Computed values

Compound, Space group, Case, Theory, Remark, Ionization potential [eV], measured
Ge4H, -, two-dimensional structure, r2SCAN, -, 4.52, -
Hf2TiS6, "C2/m, #12", "two-dimensional structure, 1 layer", LDA, -, 6.35, -
LiNbS3(11-20) slab, "R3c, #161", 9.5 Å film, PBE, -, 6.38, -
monoclinic HfO2, P21/c, "(010) surface, 10.3 Å film", PBEsol, -, 3.66, -
ordered In0.5Al0.5P(010) slab, "Cm, #8", 10.0 Å film, PBE+D3(BJ), -, 5.50, -
rutile-type silicon(IV) oxide(100) slab, -, 14.7 Å film, AM05, -, 8.43, SiO2 (amorphous): ionisation energy = 9.4 eV
chalcopyrite silver thioaluminate(110) slab, -, 9.9 Å film, HSE06, -, 6.78, -
NbNO(110) slab, "I4_1md, #109", 8.4 Å film, PBE, -, 6.28, -
Bi3SbS2TeSe3, "Cm, #8", "two-dimensional structure, 1 layer", PBEsol+D3, doubtful, 5.84, -
GeBiSbTe4, "R3m, #160", "two-dimensional structure, 2 layers", r2SCAN+rVV10, doubtful, 5.31, -
WMoSe4, Pmma, "sheet, 1 layer", HSE06, -, 5.60, -
Na3In2CoO6(010) slab, "C2/m, #12", 4.7 Å film, PBEsol, -, 3.46, -
GaInO3, R-3, "(0001) surface, 14.1 Å film", PBE+D4, -, 6.14, -
TiPtSi(110) slab, "F-43m, #216", 10.4 Å film, revTPSS, -, 4.16, -
Bi2InSbTe6, -, two-dimensional structure, r2SCAN, doubtful, 5.28, -
Al2Ga2Te2SeS, -, two-dimensional structure, r2SCAN, doubtful, 5.84, -
ordered NbAs0.5P0.5(010) slab, "Imm2, #44", 3.4 Å film, PBE, -, 4.84, -
barium cerium oxide (BaCeO3), "Pnma, #62", "(001) surface plane, 12.4 Å film", PBEsol, -, 5.11, -
calcium difluoride (CaF2), "Pmc2_1, #26", "(010) surface plane, 4.2 Å film", PBE, -, 8.62, "CaF2 (Fm-3m): ionisation energy = 11.96 eV (printed as work function, counted from valence band top)"
B2 rubidium chloride(110) slab, -, 8.2 Å film, LAK, -, 5.84, -
zinc-blende Si0.5Ge0.5(110) slab, -, "3.9 Å film, hydrogen-capped", PBE, -, 4.97, -
ZnP2, -, "(001) film, about 14 Å thick, with As for the outermost P", PBE0@PBE, -, 5.58, -
tungsten sulfide selenide (WSeS), "C2/m, #12", "two-dimensional structure, 3 layers", PBE+D3(BJ), -, 4.94, -
InGaAs2, Pmn21, "(100) surface, 4.2 Å film", PBE, -, 5.05, -
aluminum orthotantalate (AlTaO4), "C2/m, #12", "(001) surface plane, 12.4 Å film", PBE, -, 6.83, -
Ga2AsSb, P3m1, "(11-20) surface, 8.4 Å film", r2SCAN, -, 5.16, -
WMo3SSe7, "Cm, #8", "two-dimensional structure, 2 layers", HSE06@PBE, doubtful, 5.38, -
wurtzite aluminum monophosphide(10-10) slab, "P6_3mc, #186", 10.0 Å film, PBE+D3(BJ), -, 5.56, -
CuPt-ordered In0.5Ga0.5Sb(11-20) slab, "R3m, #160", 4.5 Å film, PBE+D4, -, 4.75, -
Bi2Te2S, "R-3m, #166", "two-dimensional structure, 1 layer", PBE+D3, -, 5.39, -
SnSSe, "P3m1, #156", "two-dimensional structure, 2 layers", HSE06@PBE, -, 6.72, -
hafnium(IV) silicate (HfSiO4), "F-43m, #216", "(110) surface plane, 5.8 Å film", PBE, -, 5.33, -